Simulation summary

## PtSmGe (Pnma)
r2SCAN results
reflectance at 450 nm: 40 %
reflectance at 550 nm: 42 %
reflectance at 633 nm: 48 %
reflectance at 650 nm: 48 %

## V4Mo3Cr2 (C2/m)
r2SCAN results
per-atom electron population of the occupied V(3d) states: 3.9
centre of gravity of the occupied V 3d states with respect to the Fermi energy: -1.63 eV
per-atom electron population of the occupied Mo(4d) states: 5.3
centre of gravity of the occupied Mo 4d states with respect to the Fermi energy: -2.43 eV
per-atom electron population of the occupied Cr(3d) states: 5.2
centre of gravity of the occupied Cr 3d states with respect to the Fermi energy: -1.73 eV